Calculated properties

## orthorhombic InAu5PdSb (Amm2, #38)
DFT (LDA) results
remark: doubtful: it includes the strain energy of another functional's geometry
excess enthalpy over a mechanical mixture of P-6m2 Pd6InSb and P-6m2 Au6InSb: -13.22 meV atom⁻¹